Relaxed structures from a DFT study of one Ne atom in amorphous MgSiO3

They can include metastable forms, forms that only their symmetry keeps from distorting, and reference structures, such as a clean host or a free molecule. Many lattices were held, and may come from another functional. Learned potentials proposed many of the starting structures, and made any amorphous part.

A cell of the film with one added Ne (22 Mg, 1 Ne, 66 O and 22 Si atoms), relaxed in r2SCAN+rVV10:
111
Lattice="10.9693 -0.3859 0.3161 -0.3975 10.651 0.1756 0.3223 0.1796 11.1944" pbc="T T T"
Mg 7.6 1.534 0.26
O 1.79 10.122 0.478
Mg 0.764 8.523 0.64
O 9.345 5.818 0.654
Mg 5.114 6.95 0.702
O 1.307 6.673 0.83
O 1.02 1.935 0.88
O 9.352 0.828 1.022
O 3.87 8.521 1.109
O 7.991 3.578 1.215
Si 1.648 3.452 1.337
O 6.749 8.536 1.413
Mg 4.47 2.033 1.52
O 6.344 1.492 1.775
O 10.218 8.695 1.987
Mg 8.58 9.671 1.997
Mg 1.749 0.307 2.111
O 3.057 3.364 2.125
Mg 10.477 5.344 2.308
O 0.578 4.107 2.366
O 4.718 6.442 2.642
O 3.574 0.67 2.663
Si 7.746 3.756 2.863
Mg 3.108 7.844 2.909
O 1.403 8.981 2.914
O 6.275 4.39 3.103
Si 6.857 0.975 3.201
Si -0.155 8.606 3.156
Mg 6.13 8.581 3.27
O 7.278 10.246 3.373
O 0.462 1.271 3.535
O 8.855 4.708 3.471
O 7.811 2.287 3.679
Mg 3.305 4.7 3.728
O 10.379 6.704 3.687
Si 5.73 5.813 3.77
Si 4.277 -0.036 3.928
O 4.357 9.088 3.874
Mg 0.717 3.133 4.08
O 2.33 6.378 4.106
O 6.898 6.902 4.074
O 5.635 0.851 4.263
O 9.861 9.206 4.363
Mg 8.718 6.391 4.65
Si 10.632 -0.041 4.886
O 2.477 3.387 4.93
O 4.839 5.35 5.029
O 3.261 -0.006 5.184
Si 1.657 6.79 5.503
O 0.773 8.089 5.489
O 9.252 0.391 5.616
Mg 8.45 2.123 5.562
O 10.145 3.079 5.596
O 0.661 5.486 6.046
O 0.254 10.624 5.987
Si 2.178 0.203 6.327
O 8.842 7.713 6.323
O 4.68 2.606 6.359
Si 3.09 3.008 6.387
Si 10.273 4.264 6.639
O 8.921 5.209 6.612
O 2.65 6.821 6.827
O 2.233 1.707 6.891
Mg 8.407 9.518 6.911
O 7.233 2.246 7.01
Mg 4.479 5.667 6.962
Mg 0.068 8.793 7.108
Ne 4.609 10.367 7.182
O 3.018 4.24 7.41
Si 5.813 2.853 7.505
Si 8.849 6.628 7.518
O 1.837 9.755 7.709
Mg 1.585 5.348 7.878
O 4.991 7.411 7.974
O 6.846 9.48 8.024
O 5.702 4.355 8.117
O 10.527 3.705 8.174
Mg 3.166 8.204 8.232
O 10.224 6.712 8.358
O 7.509 6.852 8.385
O 9.71 9.555 8.429
Mg 7.304 0.764 8.65
Si 6.351 8.02 8.566
O 5.572 1.743 8.754
O 3.025 1.766 9.517
O 8.597 2.044 9.484
Si 9.644 3.238 9.495
O 1.685 6.385 9.485
Mg 1.85 10.669 9.581
O 3.461 9.351 9.777
O 8.854 4.594 9.924
O 0.282 0.669 9.959
Si 4.503 1.863 10.024
O 0.308 8.844 9.982
Si 10.089 9.521 9.979
Mg 5.458 4.833 10.086
Mg 10.751 6.544 10.238
O 6.286 8.193 10.216
O 7.293 0.086 10.523
O 10.763 2.876 10.623
O 4.072 6.141 10.764
O 5.036 3.121 10.902
Si 2.463 6.008 10.89
O 8.835 9.09 10.899
O 4.809 0.655 11.134
Si 7.204 9.234 11.093
O 2.103 4.439 11.151
O 6.869 5.699 11.286
Si 3.653 9.835 11.312
Si 10.992 1.471 11.412
Si 8.363 5.13 11.41

A cell of the film with one added Ne (22 Mg, 1 Ne, 66 O and 22 Si atoms), relaxed in r2SCAN+rVV10:
111
Lattice="10.9693 -0.3859 0.3161 -0.3975 10.651 0.1756 0.3223 0.1796 11.1944" pbc="T T T"
Mg 7.594 1.542 0.268
O 1.791 10.114 0.487
Mg 0.757 8.522 0.644
O 9.345 5.82 0.655
Mg 5.109 6.937 0.696
O 1.321 6.678 0.832
O 1.017 1.937 0.877
O 9.35 0.831 1.016
O 3.869 8.507 1.095
O 7.993 3.577 1.215
Si 1.642 3.456 1.328
O 6.761 8.527 1.41
Mg 4.461 2.031 1.532
O 6.337 1.497 1.783
O 10.215 8.693 1.994
Mg 8.584 9.671 1.983
Mg 1.746 0.311 2.118
O 3.053 3.373 2.111
Mg 10.469 5.345 2.312
O 0.573 4.11 2.36
O 4.697 6.407 2.626
O 3.546 0.707 2.737
Si 7.746 3.75 2.864
Mg 3.095 7.833 2.887
O 1.401 8.984 2.92
O 6.269 4.369 3.104
Si 6.871 0.971 3.197
Si -0.155 8.607 3.165
Mg 6.134 8.583 3.246
O 7.293 10.245 3.355
O 0.452 1.278 3.531
O 8.85 4.71 3.469
O 7.825 2.28 3.678
Mg 3.302 4.707 3.714
O 10.377 6.703 3.691
Si 5.725 5.801 3.753
O 4.344 9.09 3.801
Si 4.295 -0.045 3.95
O 6.897 6.89 4.029
Mg 0.709 3.139 4.075
O 2.323 6.376 4.102
O 5.665 0.827 4.272
O 9.868 9.207 4.375
Mg 8.709 6.394 4.643
Si 10.651 -0.042 4.896
O 2.472 3.392 4.922
O 4.841 5.361 5.025
Si 1.656 6.787 5.502
O 0.77 8.084 5.487
O 3.001 10.577 5.477
O 9.279 0.389 5.645
Mg 8.452 2.111 5.569
O 10.134 3.091 5.59
Ne 6.152 8.972 5.685
O 0.318 10.622 5.96
O 0.657 5.487 6.051
Si 2.227 0.19 6.349
O 4.689 2.623 6.333
O 8.825 7.73 6.324
Si 3.097 3.014 6.374
Si 10.263 4.272 6.638
O 8.914 5.224 6.611
O 2.652 6.819 6.823
O 2.263 1.703 6.886
Mg 8.388 9.531 6.938
O 7.231 2.239 7.016
Mg 4.48 5.669 6.959
Mg 0.068 8.804 7.096
O 3.02 4.239 7.404
Si 5.807 2.846 7.497
Si 8.84 6.644 7.518
O 1.832 9.749 7.736
Mg 1.588 5.348 7.876
O 4.986 7.423 7.975
O 5.702 4.347 8.117
O 6.824 9.511 8.075
O 10.513 3.704 8.17
Mg 3.154 8.198 8.244
O 10.217 6.726 8.355
O 7.503 6.877 8.39
O 9.721 9.566 8.421
Si 6.336 8.035 8.585
Mg 7.279 0.77 8.669
O 5.534 1.724 8.733
O 3.007 1.771 9.543
O 8.579 2.052 9.493
Si 9.634 3.24 9.494
O 1.685 6.397 9.479
Mg 1.846 10.67 9.593
O 3.468 9.364 9.773
O 8.855 4.602 9.925
O 0.281 0.67 9.958
Si 4.493 1.86 10.028
O 0.301 8.844 9.991
Si 10.089 9.524 9.974
Mg 5.461 4.825 10.083
Mg 10.744 6.547 10.232
O 6.271 8.191 10.232
O 7.277 0.092 10.544
O 10.759 2.876 10.615
O 4.073 6.133 10.751
O 5.047 3.113 10.899
Si 2.463 6.01 10.884
O 8.826 9.098 10.882
O 2.091 4.444 11.141
Si 7.197 9.238 11.095
O 4.797 0.658 11.151
O 6.867 5.694 11.286
Si 3.653 9.831 11.312
Si 10.99 1.474 11.408
Si 8.363 5.131 11.413

A cell of the film with one added Ne (22 Mg, 1 Ne, 66 O and 22 Si atoms), relaxed in r2SCAN+rVV10:
111
Lattice="10.9693 -0.3859 0.3161 -0.3975 10.651 0.1756 0.3223 0.1796 11.1944" pbc="T T T"
Mg 7.578 1.565 0.25
O 1.782 10.091 0.487
Mg 0.739 8.49 0.625
O 9.324 5.884 0.734
Mg 5.098 6.943 0.694
O 1.004 1.917 0.877
O 1.328 6.657 0.859
O 9.333 0.841 0.992
O 3.861 8.499 1.104
O 7.998 3.596 1.225
Si 1.641 3.429 1.337
O 6.704 8.542 1.392
Mg 4.469 2 1.538
O 6.35 1.479 1.783
Mg 8.595 9.67 1.941
O 10.246 8.727 2.012
Mg 1.759 0.291 2.126
O 3.052 3.33 2.116
Mg 10.499 5.351 2.33
O 0.582 4.098 2.37
O 4.682 6.369 2.62
O 3.578 0.659 2.744
Si 7.763 3.75 2.878
Mg 3.11 7.829 2.902
O 1.425 8.983 2.949
O 6.287 4.367 3.123
Si 6.896 0.958 3.195
Si -0.135 8.617 3.18
Mg 6.172 8.588 3.266
O 7.329 10.236 3.35
O 0.473 1.284 3.539
O 8.871 4.701 3.487
O 7.843 2.273 3.675
Mg 3.299 4.714 3.698
O 10.381 6.716 3.693
Si 5.719 5.796 3.756
O 4.393 9.054 3.849
Si 4.331 -0.077 3.968
O 6.89 6.89 4.027
Mg 0.71 3.146 4.092
O 2.325 6.383 4.109
O 5.697 0.806 4.277
O 9.888 9.21 4.394
Mg 8.707 6.397 4.629
Si 10.668 -0.037 4.901
O 2.478 3.399 4.917
O 4.835 5.362 5.029
Si 1.652 6.794 5.505
O 0.77 8.094 5.495
O 3.026 10.543 5.487
O 9.292 0.396 5.641
Mg 8.457 2.116 5.569
O 10.14 3.09 5.62
O 0.654 5.493 6.031
O 0.335 10.63 5.969
Si 2.252 0.181 6.348
O 4.717 2.658 6.307
O 8.79 7.73 6.28
Si 3.12 3.023 6.36
Si 10.253 4.302 6.636
O 8.894 5.235 6.581
O 2.635 6.818 6.836
O 2.328 1.692 6.878
Mg 8.364 9.522 6.892
O 7.238 2.241 7.019
Mg 4.475 5.671 6.959
Mg 0.069 8.807 7.108
O 3.022 4.237 7.402
Si 5.813 2.857 7.495
Si 8.822 6.66 7.483
O 1.827 9.752 7.747
Ne 10.728 1.334 7.855
Mg 1.578 5.34 7.875
O 4.969 7.417 7.955
O 6.767 9.521 7.972
O 5.709 4.352 8.127
O 10.499 3.805 8.19
Mg 3.158 8.211 8.224
O 10.201 6.736 8.316
O 7.492 6.896 8.364
O 9.662 9.51 8.436
Si 6.319 8.052 8.537
Mg 7.281 0.799 8.633
O 5.518 1.724 8.716
O 8.51 2.177 9.505
Si 9.633 3.303 9.511
O 1.63 6.353 9.503
O 3 1.766 9.562
Mg 1.844 10.664 9.603
O 3.458 9.347 9.775
O 0.274 0.627 9.965
Si 4.494 1.85 10.027
O 8.957 4.708 9.983
O 0.268 8.793 9.986
Si 10.069 9.484 9.982
Mg 5.451 4.82 10.092
Mg 10.672 6.488 10.206
O 6.267 8.218 10.188
O 7.304 0.107 10.492
O 10.775 2.848 10.578
O 4.055 6.128 10.741
O 5.064 3.094 10.902
Si 2.445 5.991 10.892
O 8.818 9.096 10.928
O 4.801 0.638 11.144
Si 7.178 9.25 11.079
O 2.095 4.421 11.155
O 6.864 5.706 11.289
Si 3.645 9.814 11.314
Si 10.987 1.457 11.395
Si 8.367 5.176 11.463

A cell of the film with one added Ne (22 Mg, 1 Ne, 66 O and 22 Si atoms), relaxed in r2SCAN+rVV10:
111
Lattice="10.9693 -0.3859 0.3161 -0.3975 10.651 0.1756 0.3223 0.1796 11.1944" pbc="T T T"
Mg 7.589 1.54 0.25
O 1.787 10.125 0.5
O 9.342 5.819 0.636
Mg 0.757 8.531 0.649
Mg 5.111 6.952 0.684
O 1.294 6.679 0.81
O 1.009 1.941 0.883
O 9.344 0.832 1.014
O 3.866 8.519 1.111
O 7.985 3.575 1.186
Si 1.64 3.456 1.329
O 6.743 8.534 1.404
Mg 4.472 2.026 1.547
O 6.349 1.482 1.78
O 10.213 8.68 2.003
Mg 8.589 9.669 1.969
Mg 1.767 0.318 2.137
O 3.048 3.359 2.115
Mg 10.466 5.353 2.298
O 0.578 4.12 2.363
O 4.699 6.446 2.606
O 3.576 0.689 2.76
Si 7.737 3.761 2.832
Mg 3.118 7.853 2.912
O 1.409 8.987 2.926
O 6.257 4.392 3.049
Si 6.89 0.971 3.197
Si -0.146 8.603 3.172
Mg 6.152 8.584 3.266
O 8.837 4.729 3.433
O 7.312 10.242 3.364
O 0.467 1.279 3.533
O 7.829 2.298 3.667
Mg 3.27 4.7 3.716
Si 5.702 5.812 3.728
O 10.387 6.699 3.696
O 4.383 9.085 3.87
Si 4.327 -0.043 3.986
Mg 0.692 3.142 4.076
O 2.316 6.387 4.093
O 6.881 6.885 4.059
O 5.695 0.838 4.286
O 9.882 9.207 4.382
Mg 8.714 6.402 4.637
Si 10.665 -0.042 4.898
O 2.458 3.378 4.929
O 4.792 5.362 4.983
Si 1.658 6.789 5.5
O 0.766 8.083 5.494
O 3.017 10.596 5.502
O 9.293 0.394 5.639
Mg 8.436 2.095 5.581
O 10.114 3.096 5.591
Ne 7.016 4.218 5.564
O 0.679 5.472 6.045
O 0.329 10.626 5.966
O 4.684 2.604 6.335
O 8.835 7.737 6.318
Si 2.235 0.194 6.365
Si 3.093 3.006 6.378
Si 10.283 4.269 6.644
O 8.966 5.248 6.631
O 2.655 6.819 6.818
O 2.259 1.705 6.911
Mg 4.472 5.658 6.94
Mg 8.372 9.531 6.909
O 7.207 2.134 7.044
Mg 0.067 8.82 7.099
O 3.03 4.237 7.403
Si 5.793 2.792 7.516
Si 8.861 6.662 7.522
O 1.83 9.749 7.748
Mg 1.599 5.347 7.873
O 4.972 7.378 7.986
O 6.772 9.488 7.982
O 5.711 4.305 8.113
O 10.534 3.696 8.172
Mg 3.148 8.183 8.259
O 10.23 6.756 8.37
O 7.507 6.874 8.371
O 9.693 9.572 8.423
Mg 7.271 0.749 8.645
Si 6.327 8.021 8.552
O 5.508 1.69 8.753
O 8.586 2.043 9.482
Si 9.637 3.236 9.489
O 1.703 6.405 9.468
O 2.991 1.777 9.574
Mg 1.839 10.67 9.605
O 3.462 9.363 9.787
O 8.849 4.599 9.901
O 0.274 0.682 9.954
O 0.302 8.865 9.992
Si 10.082 9.536 9.972
Si 4.48 1.86 10.05
Mg 5.459 4.823 10.074
Mg 10.766 6.561 10.24
O 6.281 8.201 10.202
O 7.274 0.088 10.519
O 10.753 2.885 10.623
O 4.073 6.137 10.756
O 5.051 3.114 10.907
Si 2.464 6.013 10.882
O 8.829 9.108 10.898
O 2.094 4.447 11.143
Si 7.194 9.239 11.087
O 4.793 0.662 11.173
O 6.868 5.705 11.264
Si 3.648 9.837 11.324
Si 10.985 1.48 11.41
Si 8.36 5.134 11.387

A cell of the film with one added Ne (22 Mg, 1 Ne, 66 O and 22 Si atoms), relaxed in r2SCAN+rVV10:
111
Lattice="10.9693 -0.3859 0.3161 -0.3975 10.651 0.1756 0.3223 0.1796 11.1944" pbc="T T T"
Si 8.218 5.156 0.4
O 6.857 5.919 0.383
O 1.84 9.925 0.476
Mg 5.084 6.747 0.576
Mg 0.639 8.408 0.568
O 9.594 5.933 0.812
O 1.049 1.868 0.856
O 1.433 6.666 0.95
O 9.353 0.874 1.058
O 3.949 8.335 1.104
Ne 5.26 4.186 1.157
O 8.085 3.706 1.285
Si 1.653 3.377 1.388
O 6.909 8.787 1.444
Mg 4.42 1.961 1.472
O 6.341 1.528 1.723
Mg 1.732 0.215 2.038
O 10.338 8.915 2.011
O 3.044 3.288 2.2
Mg 8.616 9.786 2.155
O 0.589 4.05 2.402
Mg 10.621 5.356 2.417
O 3.546 0.616 2.618
O 4.664 6.287 2.631
Si 7.852 3.822 2.93
Mg 3.11 7.798 2.882
O 1.461 9.006 3.031
Si 6.845 1.049 3.178
Si -0.108 8.694 3.178
Mg 6.148 8.666 3.218
O 6.402 4.417 3.291
O 7.27 10.333 3.478
O 0.508 1.319 3.563
O 8.977 4.733 3.568
O 10.367 6.811 3.647
O 7.855 2.312 3.654
Mg 3.357 4.737 3.734
Si 5.748 5.847 3.778
O 4.369 9.094 3.843
Si 4.278 -0.032 3.901
O 6.881 6.986 4.005
O 2.302 6.363 4.092
O 5.587 0.941 4.191
Mg 0.777 3.163 4.161
O 9.856 9.269 4.367
Mg 8.705 6.47 4.594
Si 10.678 0.005 4.908
O 2.487 3.58 5.081
O 4.867 5.423 5.061
O 3.38 0.023 5.248
Mg 8.485 2.135 5.528
Si 1.653 6.763 5.499
O 0.787 8.068 5.508
O 10.165 3.086 5.64
O 9.313 0.433 5.659
O 0.331 10.601 5.953
O 0.645 5.49 6.055
O 8.756 7.725 6.24
Si 2.231 0.231 6.329
O 4.64 2.593 6.37
Si 3.079 3.05 6.495
O 8.884 5.224 6.614
Si 10.241 4.294 6.659
O 2.164 1.751 6.846
O 2.672 6.744 6.821
Mg 8.364 9.528 6.844
Mg 4.58 5.732 6.941
O 7.256 2.239 6.959
Mg 0.093 8.834 7.085
Si 5.829 2.793 7.466
Si 8.817 6.675 7.462
O 3.042 4.174 7.702
O 1.897 9.736 7.661
Mg 1.538 5.36 7.888
O 5.041 7.458 7.889
Mg 3.249 8.248 8.038
O 6.812 9.54 7.98
O 5.658 4.286 8.079
O 10.515 3.789 8.209
O 10.217 6.785 8.251
O 7.531 6.927 8.396
O 9.713 9.618 8.352
Mg 7.427 0.826 8.612
Si 6.36 8.079 8.569
O 5.607 1.628 8.674
O 3.047 1.369 9.317
O 8.475 2.335 9.532
Si 9.661 3.388 9.571
Mg 4.368 4.351 9.607
O 1.476 6.252 9.576
Mg 1.783 10.351 9.606
O 3.364 9.024 9.778
Si 4.49 1.506 9.902
O 0.314 8.822 9.877
Si 10.049 9.479 9.907
O 9.102 4.841 10.079
Mg 10.581 6.502 10.136
O 6.232 8.284 10.217
O 11.184 0.213 10.306
O 7.568 0.109 10.429
O 10.795 2.834 10.602
O 3.974 6.023 10.597
O 8.838 8.813 10.717
O 4.706 2.843 10.779
Si 2.374 5.979 10.918
O 4.931 0.325 10.967
Si 7.287 9.237 11.069
O 2.132 4.379 11.205
Si 3.671 9.572 11.267
Si 10.99 1.437 11.408
Mg 7.961 1.753 11.44

A cell of the film with one added Ne (22 Mg, 1 Ne, 66 O and 22 Si atoms), relaxed in r2SCAN+rVV10:
111
Lattice="10.9693 -0.3859 0.3161 -0.3975 10.651 0.1756 0.3223 0.1796 11.1944" pbc="T T T"
Mg 7.679 1.566 0.273
Si 8.241 5.15 0.446
O 6.863 5.886 0.494
O 1.858 9.937 0.487
Mg 5.071 6.696 0.582
Mg 0.655 8.421 0.559
O 9.61 5.944 0.845
O 1.073 1.885 0.893
O 1.466 6.702 0.986
O 9.382 0.875 1.102
O 3.97 8.333 1.109
O 8.151 3.675 1.296
Si 1.652 3.406 1.43
O 6.942 8.791 1.461
Mg 4.431 2.07 1.573
O 6.348 1.556 1.736
Mg 1.747 0.226 2.046
O 10.322 8.881 1.989
Mg 8.621 9.789 2.206
O 3.044 3.36 2.252
O 0.572 4.054 2.447
Mg 10.591 5.352 2.465
O 3.542 0.657 2.631
O 4.609 6.263 2.604
Si 7.817 3.81 2.92
Mg 3.082 7.785 2.863
O 1.439 9.019 3.043
O 6.323 4.381 3.13
Si 6.828 1.057 3.196
Si -0.13 8.696 3.161
Mg 6.119 8.664 3.203
O 7.241 10.336 3.494
O 0.502 1.327 3.586
O 8.899 4.751 3.594
O 7.827 2.323 3.688
Si 5.725 5.811 3.709
O 10.353 6.814 3.687
Mg 3.337 4.734 3.78
O 4.342 9.103 3.836
Si 4.259 -0.023 3.908
O 6.849 6.956 3.955
O 2.298 6.367 4.112
O 5.564 0.955 4.203
Mg 0.764 3.163 4.207
O 9.819 9.287 4.325
Mg 8.664 6.49 4.598
Si 10.655 0.003 4.908
O 4.895 5.379 5.03
O 2.466 3.59 5.146
O 3.35 0.031 5.248
Si 1.654 6.759 5.522
Mg 8.459 2.146 5.562
O 0.804 8.07 5.55
O 9.295 0.438 5.664
O 10.142 3.094 5.673
O 0.3 10.557 5.941
O 0.631 5.502 6.067
Si 2.195 0.21 6.325
O 8.734 7.735 6.252
O 4.566 2.526 6.456
Si 3.013 3.02 6.565
O 8.87 5.227 6.647
Si 10.232 4.307 6.684
O 2.689 6.71 6.837
O 2.072 1.724 6.851
Mg 4.613 5.777 6.908
Mg 8.365 9.546 6.878
O 7.207 2.264 6.979
Mg 0.085 8.83 7.114
Si 5.783 2.816 7.499
Si 8.803 6.685 7.476
O 1.888 9.726 7.666
O 2.944 4.108 7.797
Mg 1.508 5.371 7.917
O 5.045 7.496 7.878
O 5.561 4.329 8.042
O 6.812 9.565 8.013
Mg 3.24 8.242 8.051
O 10.541 3.817 8.236
O 10.2 6.797 8.269
O 7.518 6.936 8.411
O 9.721 9.643 8.368
Mg 7.423 0.852 8.649
Si 6.355 8.1 8.587
O 5.643 1.743 8.8
O 3.082 1.361 9.291
O 8.566 2.294 9.532
Si 9.707 3.391 9.602
Mg 4.203 4.304 9.584
O 1.462 6.276 9.606
Mg 1.798 10.357 9.607
O 3.36 9.013 9.792
O 0.323 8.836 9.877
Si 10.055 9.494 9.924
Si 4.478 1.531 9.979
O 9.132 4.841 10.116
Mg 10.563 6.523 10.157
O 6.24 8.277 10.24
O 11.196 0.22 10.339
Ne 6.716 3.915 10.31
O 7.592 0.108 10.455
O 10.833 2.845 10.641
O 3.962 6.009 10.59
O 8.843 8.792 10.706
O 4.554 2.865 10.894
Si 2.369 6.004 10.945
O 4.958 0.314 10.968
Si 7.303 9.231 11.087
O 2.102 4.412 11.248
Si 3.689 9.571 11.274
Si 11.013 1.444 11.444

A cell of the film with one added Ne (22 Mg, 1 Ne, 66 O and 22 Si atoms), relaxed in r2SCAN+rVV10:
111
Lattice="10.7561 0.1257 0.0137 0.1298 10.3832 -0.0015 0.0149 -0.0078 11.4835" pbc="T T T"
O 10.399 6.695 0.126
Si 7.712 3.883 0.168
O 7.133 5.361 0.188
O 2.894 7.698 0.236
Si 9.636 8.096 0.205
O 1.288 2.487 0.345
O 3.762 3.589 0.532
Mg 4.25 9.161 0.523
O 8.101 7.968 0.599
Mg 5.11 5.109 0.694
O 8.358 0.349 0.891
Mg 10.346 4.929 0.882
Ne 2.044 10.245 0.91
O 6.463 3.118 1.046
O 9.004 3.496 0.994
O 4.596 0.691 1.091
Si 2.248 3.519 1.136
O 1.544 4.987 1.2
O 10.457 8.97 1.342
Mg 6.942 9.42 1.269
O 5.484 8.068 1.748
Mg 2.176 6.729 1.898
Si 9.67 10.282 1.9
O 10.551 1.025 2.409
O 4.178 5.811 2.441
Si 4.864 0.942 2.654
Mg 9.596 2.692 2.695
O 2.216 3.055 2.718
Si 6.684 3.134 2.693
O 9.805 4.811 2.974
Si 4.793 7.281 2.957
O 5.168 2.573 3.072
O 7.011 4.727 3.107
O 6.241 10.435 3.082
O 3.413 8.24 3.229
O 7.817 2.249 3.339
O 8.857 9.696 3.305
O 3.471 0.579 3.422
Mg 1.402 1.299 3.514
Mg 3.77 4.05 3.634
Si 8.465 5.416 3.611
O 8.427 7.035 3.61
O 1.348 6.374 3.653
Mg 0.903 4.377 3.989
O 5.606 7.083 4.317
Si 3.282 9.535 4.262
Mg 7.427 0.603 4.435
O 10.699 2.713 4.422
Si 8.881 8.427 4.354
O 1.762 9.934 4.572
O 10.393 8.241 4.901
Si 0.813 6.971 5.04
O 2.409 3.962 5.124
O 8.307 4.981 5.213
O 4.875 4.162 5.335
Mg 6.187 5.495 5.314
O 4.365 9.448 5.434
O 10.781 5.738 5.636
O 7.898 8.931 5.553
Mg 5.937 8.363 5.821
O 8.693 1.618 5.865
Si 10.202 2.273 5.913
O 6.324 0.97 6.069
O 1.813 7.562 6.141
Si 3.559 3.83 6.255
Si 9.504 5.072 6.375
Mg 1.031 9.556 6.358
O 0.507 1.161 6.539
Mg 4.526 0.513 6.794
O 9.995 3.617 6.835
O 6.468 6.725 6.761
O 3.588 2.319 6.901
Si 7.48 1.534 7.045
O 3.302 4.887 7.465
O 7.024 2.996 7.62
O 8.903 5.944 7.553
O 2.8 10.166 7.608
Mg 1.925 1.638 7.718
Mg 8.38 9.165 7.733
O 10.343 9.267 7.676
Mg 2.353 6.581 7.772
Si 7.397 6.426 8.03
O 5.639 9.71 8.121
O 8.047 0.635 8.236
O 0.686 7.103 8.765
O 6.753 5.227 8.883
O 7.627 7.712 8.938
Si 6.58 3.633 9.044
O 3.425 7.879 9.043
Si 0.166 8.605 9.06
Si 2.925 9.471 9.057
Mg 3.315 3.969 9.229
O 1.812 2.696 9.29
O 5.113 3.336 9.626
O 1.433 9.466 9.656
Si 5.65 10.044 9.693
O 2.559 5.638 9.93
O 10.259 1.583 10.097
Mg 0.625 5.785 10.109
O 3.951 10.274 10.053
O 6.284 0.969 10.231
O 7.703 3.169 10.18
O 9.783 8.858 10.232
Mg 8.413 1.07 10.26
Si 0.528 2.624 10.343
O 10.629 4.237 10.447
Si 3.47 6.877 10.423
O 4.941 6.357 10.723
Mg 6.808 7.163 10.8
O 5.915 8.947 10.857
Mg 4.999 2.108 11.245

A cell of the film with one added Ne (22 Mg, 1 Ne, 66 O and 22 Si atoms), relaxed in r2SCAN+rVV10:
111
Lattice="10.7561 0.1257 0.0137 0.1298 10.3832 -0.0015 0.0149 -0.0078 11.4835" pbc="T T T"
O 10.367 6.678 0.111
Si 7.694 3.896 0.158
O 7.105 5.369 0.173
Si 9.628 8.092 0.194
O 2.869 7.73 0.269
O 1.278 2.474 0.376
O 3.74 3.601 0.484
Mg 4.251 9.171 0.528
O 8.098 7.968 0.609
Mg 5.095 5.107 0.69
O 8.377 0.353 0.863
Mg 10.35 4.921 0.884
O 6.449 3.127 1.044
O 8.983 3.512 0.991
O 4.544 0.714 1.084
Si 2.248 3.517 1.144
O 1.538 4.983 1.23
O 10.483 8.965 1.307
Mg 6.961 9.424 1.283
O 5.488 8.073 1.748
Mg 2.172 6.735 1.918
Si 9.697 10.279 1.859
O 10.576 1.015 2.383
O 4.182 5.805 2.439
Si 4.853 0.958 2.642
Mg 9.607 2.676 2.676
O 2.255 3.051 2.722
Si 6.693 3.131 2.69
O 6.112 0.072 3.048
O 9.82 4.796 2.977
Si 4.801 7.274 2.952
O 5.173 2.585 3.08
O 7.027 4.716 3.128
O 3.424 8.229 3.241
O 8.864 9.681 3.245
O 7.827 2.237 3.323
O 3.469 0.578 3.414
Mg 1.421 1.287 3.499
Si 8.488 5.398 3.629
O 8.435 7.017 3.624
Mg 3.783 4.062 3.664
O 1.354 6.373 3.67
Mg 0.913 4.369 3.984
O 5.625 7.065 4.303
Si 8.889 8.436 4.317
Si 3.299 9.535 4.262
Mg 7.434 0.591 4.425
O 10.717 2.688 4.406
O 1.778 9.921 4.578
O 10.391 8.248 4.882
Si 0.798 6.969 5.048
O 2.407 3.956 5.129
O 8.336 4.949 5.23
Mg 6.233 5.486 5.316
O 4.86 4.214 5.392
O 4.411 9.465 5.406
O 7.905 9 5.486
O 10.776 5.734 5.64
Mg 6 8.376 5.75
O 8.705 1.619 5.854
Si 10.224 2.248 5.898
O 6.333 0.981 6.063
O 1.76 7.562 6.174
Si 3.535 3.82 6.283
Si 9.53 5.036 6.398
Mg 1.018 9.54 6.355
O 0.521 1.135 6.533
O 6.687 6.769 6.682
Ne 4.216 7.141 6.706
Mg 4.542 0.502 6.793
O 10.05 3.585 6.83
O 3.591 2.293 6.881
Si 7.491 1.548 7.034
O 3.206 4.831 7.514
O 7.035 3.014 7.603
O 8.963 5.844 7.638
O 2.816 10.15 7.601
Mg 1.935 1.626 7.717
O 10.303 9.27 7.666
Mg 2.29 6.557 7.808
Mg 8.333 9.18 7.753
Si 7.465 6.411 8.031
O 5.673 9.701 8.127
O 8.047 0.658 8.236
O 6.688 5.245 8.826
O 0.652 7.122 8.777
Si 6.563 3.647 9.02
O 7.656 7.686 8.961
O 3.382 7.886 9.08
Si 0.136 8.628 9.055
Si 2.905 9.479 9.062
O 1.821 2.648 9.319
Mg 3.283 3.97 9.299
O 5.101 3.332 9.604
O 1.403 9.501 9.636
Si 5.649 10.049 9.696
O 2.514 5.654 9.962
O 3.949 10.278 10.046
O 10.248 1.571 10.118
Mg 0.57 5.779 10.086
O 6.279 0.976 10.236
O 7.689 3.198 10.162
O 9.759 8.871 10.231
Mg 8.403 1.074 10.263
Si 0.531 2.596 10.363
O 10.643 4.214 10.456
Si 3.428 6.893 10.454
O 4.903 6.373 10.741
Mg 6.788 7.172 10.807
O 5.915 8.957 10.865
Mg 4.98 2.111 11.227
